Calculations on OSiO* -> SiO* + O* on PtSi(011) with Si termination, in the b < a < c setting with harmonic transition-state theory on RPBE//rev-vdW-DF2 (remark: the surface itself rearranges) yield a log10 of the backward rate constant in s⁻¹ (300 °C, per site at unit coverages) of 11.4. Calculations on SiHI3* → SiI3* + H* on the Si-terminated tetragonal MoSi2(112) surface with harmonic transition-state theory on r2SCAN+rVV10//rev-vdW-DF2 (remark: the same calculation in rev-vdW-DF2 missed its lab check on barriers; further bonds break past the saddle) yield a log10 of the backward rate constant in s⁻¹ (300 °C, per site at unit coverages) of -1.8 and a log10 of the reaction probability per collision from the gas (300 °C) of -0.2. With harmonic transition-state theory on optB88-vdW//rev-vdW-DF2, we obtain for Mo(NH)Cl* → Mo(NH)* + Cl* on the Mo/N-terminated β-Mo2N(001) surface (remark: the same calculation in rev-vdW-DF2 missed its lab check on barriers; the program warned about an electronic state) a log10 of the backward rate constant in s⁻¹ (300 °C, per site at unit coverages) of 10.7. With harmonic transition-state theory on optB88-vdW//rev-vdW-DF2, we obtain for the reaction C2* → 2 C* on Ni/Si-terminated NiSi(111) (remark: the same calculation in rev-vdW-DF2 missed its lab check on barriers; the surface itself rearranges) a log10 of the backward rate constant in s⁻¹ (300 °C, per site at unit coverages) of -0.3. Calculations on the reaction Ta(CH3)3Cl2* → Ta(CH3)3Cl* + Cl* on Si-terminated TaSi2(10-12) with harmonic transition-state theory on RPBE//rev-vdW-DF2 yield a log10 of the backward rate constant in s⁻¹ (300 °C, per site at unit coverages) of 3.5 and a log10 of the reaction probability per collision from the gas (300 °C) of -18.9. Calculations on the reaction of Si3H8* with Cl* to form SiH3SiH2SiH2* and HCl* on Si-terminated C49-TiSi2(021) (cell with a < c < b) with harmonic transition-state theory on r2SCAN+rVV10//rev-vdW-DF2 (remark: the same calculation in rev-vdW-DF2 missed its lab check on barriers) yield a log10 of the backward rate constant in s⁻¹ (300 °C, per site at unit coverages) of 1.9. With harmonic transition-state theory on r2SCAN+rVV10//rev-vdW-DF2, we obtain for the elementary step MoO(CH3)Cl2* + * → Mo(CH3)Cl2* + O* on Mo(110) (remark: the same calculation in rev-vdW-DF2 missed its lab check on barriers; an earlier saddle may be higher; further bonds break past the saddle) a log10 of the backward rate constant in s⁻¹ (300 °C, per site at unit coverages) of 8.7. With harmonic transition-state theory on RPBE//rev-vdW-DF2, we obtain for decomposition of adsorbed CNH2 to adsorbed NH2 and adsorbed atomic carbon on Al-terminated Al3Ti(110) (remark: a lower minimum than the products' lies just after the saddle) a log10 of the backward rate constant in s⁻¹ (300 °C, per site at unit coverages) of 0.2. Calculations on the reaction AlH(Me-amd)* → Al(Me-amd)* + H* on Ir(111) (Me-amd: N,N'-dimethylacetamidinate) with harmonic transition-state theory on r2SCAN+rVV10//rev-vdW-DF2 (remark: the same calculation in rev-vdW-DF2 missed its lab check on barriers) yield a log10 of the backward rate constant in s⁻¹ (300 °C, per site at unit coverages) of 12.7. Calculations on the reaction SiH3SiHSiH3* → SiH3SiH* + SiH3* on Ni-terminated δ-Ni2Si(100) (axes b < a < c) with harmonic transition-state theory on rev-vdW-DF2 (remark: this method missed its lab check on barriers; the barrier may be too low, as DFT didn't follow the whole path; only an estimate, as no saddle converged) yield a log10 of the backward rate constant in s⁻¹ (300 °C, per site at unit coverages) of 5.4. Calculations on the reaction SiH3CH3* → CH3* + SiH3* on Sc/Si-terminated ScSi(010) (axes c < a < b) with harmonic transition-state theory on rev-vdW-DF2 (remark: this method missed its lab check on barriers; the program warned about an electronic state) yield a log10 of the backward rate constant in s⁻¹ (300 °C, per site at unit coverages) of 7.6. With harmonic transition-state theory on r2SCAN+rVV10//rev-vdW-DF2, we obtain for RuF* → Ru* + F* on B-precovered Ru(0001) (23.6 B/nm²) (supercell area of 1.02 nm²) (remark: the same calculation in rev-vdW-DF2 missed its lab check on clean surfaces' barriers; the surface itself rearranges; the layer rearranges into a lower form than its reference; the layer has a lower arrangement that the search missed; the search may have missed a lower arrangement of the layer; only an estimate, as no saddle converged) a log10 of the backward rate constant in s⁻¹ (300 °C, per site at unit coverages) of 7.1. Calculations on the reaction of adsorbed Al(CH3CH(CH2)CH3)2 with adsorbed IrCl(CO)3 to give adsorbed Al(CH3CH(CH2)CH3)2Cl and Ir(CO)3 on the Al/Ir-terminated (110) surface of IrAl with harmonic transition-state theory on r2SCAN+rVV10//rev-vdW-DF2 (remark: the same calculation in rev-vdW-DF2 missed its lab check on barriers; an adsorbate has partly split; only an estimate, as no saddle converged) yield a log10 of the backward rate constant in s⁻¹ (300 °C, per site at unit coverages) of 5.3. With harmonic transition-state theory on optB88-vdW//rev-vdW-DF2, we obtain for bond cleavage in Ta(NH2)Cl4* yielding Ta(NH2)Cl3* + Cl* on ε-TaN(10-11) terminated by N atoms (remark: the same calculation in rev-vdW-DF2 missed its lab check on barriers) a log10 of the backward rate constant in s⁻¹ (300 °C, per site at unit coverages) of -0.7. With harmonic transition-state theory on RPBE//rev-vdW-DF2, we obtain for the reaction Cu(acac)2* + H* → Cu(acac)* + Hacac* on Al-terminated θ-CuAl2(001) (Hacac: acetylacetone (enol), acac: acetylacetonate) (remark: the surface itself rearranges; the barrier may be far too high, as the path may not begin at the reactant's lowest pose) a log10 of the backward rate constant in s⁻¹ (300 °C, per site at unit coverages) of -6.8. With harmonic transition-state theory on rev-vdW-DF2, we obtain for the reaction BBB* → B2* + B* on Si-terminated tetragonal WSi2(112) (remark: this method missed its lab check on barriers; an adsorbed atom has sunk below the surface; the surface itself rearranges; a lower path, on which other bonds change too, may exist; only an estimate, as no saddle converged) a log10 of the backward rate constant in s⁻¹ (300 °C, per site at unit coverages) of 5.8. With harmonic transition-state theory on r2SCAN+rVV10//rev-vdW-DF2, we obtain for OSiO* → SiO* + O* on Ru/Si-terminated RuSi(110) with the CsCl structure (remark: the same calculation in rev-vdW-DF2 missed its lab check on barriers; a pose that displaces a surface atom is lower) a log10 of the backward rate constant in s⁻¹ (300 °C, per site at unit coverages) of 8.4. Calculations on the elementary step BH2OC(CH3)(CHC(CH3)(O))(ads) → acac(ads) + BH2(ads) on the Cu(111) surface (acac: acetylacetonate) with harmonic transition-state theory on RPBE//rev-vdW-DF2 yield a log10 of the backward rate constant in s⁻¹ (300 °C, per site at unit coverages) of 10.1 and a log10 of the reaction probability per collision from the gas (300 °C) of -23.6. Calculations on CH2CO* → CH2* + CO* on Co(0001) with harmonic transition-state theory on optB88-vdW//rev-vdW-DF2 (remark: the same calculation in rev-vdW-DF2 missed its lab check on barriers) yield a log10 of the backward rate constant in s⁻¹ (300 °C, per site at unit coverages) of 6.1 and a log10 of the reaction probability per collision from the gas (300 °C) of 0.0. Calculations on the reaction SiCl3CH3* → CH3* + SiCl3* on Si-terminated CoSi2(111) with harmonic transition-state theory on RPBE//rev-vdW-DF2 (remark: a structure isn't fully relaxed) yield a log10 of the backward rate constant in s⁻¹ (300 °C, per site at unit coverages) of -4.1 and a log10 of the reaction probability per collision from the gas (300 °C) of -22.2. With harmonic transition-state theory on rev-vdW-DF2, we obtain for the reaction CH* → C* + H* on Al/Sc-terminated Al3Sc(111) precovered with 14.6 N per nm² (supercell area of 1.16 nm²) (remark: this method missed its lab check on clean surfaces' barriers; the surface itself rearranges; the layer rearranges into a higher form than its reference, and a lower one may exist; the layer rearranges into a lower form than its reference; the layer has a lower arrangement that the search missed; the barrier may be too high, as the path starts above the reactants' lowest state; counts from the reactant's rearranged layer; may include a further rebuilding of the surface) a log10 of the backward rate constant in s⁻¹ (300 °C, per site at unit coverages) of -11.2. Calculations on the reaction Al(CH3CH(CH2)CH3)2* + TaBr5* → Al(CH3CH(CH2)CH3)2Br* + TaBr4* on Al-terminated Al3Ta(110) with harmonic transition-state theory on rev-vdW-DF2 (remark: this method missed its lab check on barriers) yield a log10 of the backward rate constant in s⁻¹ (300 °C, per site at unit coverages) of 0.9. Calculations on the elementary step RhH(PF3)3* + * → Rh(PF3)3* + H* on Rh(111) with harmonic transition-state theory on optB88-vdW//rev-vdW-DF2 (remark: the same calculation in rev-vdW-DF2 missed its lab check on barriers; a bond is so stretched that an adsorbate may be little more than its pieces) yield a log10 of the backward rate constant in s⁻¹ (300 °C, per site at unit coverages) of 10.2. Calculations on the dissociation of adsorbed Co(PF2) into adsorbed Co and adsorbed PF2 on the mixed Al/Co-terminated CoAl(110) surface with harmonic transition-state theory on optB88-vdW//rev-vdW-DF2 (remark: the same calculation in rev-vdW-DF2 missed its lab check on barriers; the program warned about an electronic state) yield a log10 of the backward rate constant in s⁻¹ (300 °C, per site at unit coverages) of 6.5. With harmonic transition-state theory on rev-vdW-DF2, we obtain for splitting of Al(C2H5)(CH3)* into Al(CH3)* and C2H5* on Al-terminated γ-TiAl(110) (remark: this method missed its lab check on barriers; no saddle, as the path falls straight to the products; a reactant or product has no intact minimum) a log10 of the backward rate constant in s⁻¹ (300 °C, per site at unit coverages) of 10.9. With harmonic transition-state theory on r2SCAN+rVV10//rev-vdW-DF2, we obtain for the reaction Rh(C2H5)F5* + H* → RhF5* + C2H6* on Al/Rh-terminated RhAl(110) (remark: the same calculation in rev-vdW-DF2 missed its lab check on barriers; the program warned about an electronic state; only an estimate, as no saddle converged; a reactant or product has no intact minimum) a log10 of the backward rate constant in s⁻¹ (300 °C, per site at unit coverages) of -14.3. Calculations on SiI2* -> SiI* + I* on IrSi(011) with Si termination, in the b < a < c setting with harmonic transition-state theory on RPBE//rev-vdW-DF2 (remark: an adsorbate has partly split) yield a log10 of the backward rate constant in s⁻¹ (300 °C, per site at unit coverages) of 10.5. With harmonic transition-state theory on RPBE//rev-vdW-DF2, we obtain for H elimination from adsorbed cyclo[CH2CH2CH2CH2CH2CH2] to adsorbed cyclo[CH2CH2CH2CH2CH2CH] plus adsorbed H on the Si-terminated Mo5Si3(110) surface (remark: no saddle was found on the path) a log10 of the backward rate constant in s⁻¹ (300 °C, per site at unit coverages) of 1.0 and a log10 of the reaction probability per collision from the gas (300 °C) of -16.3.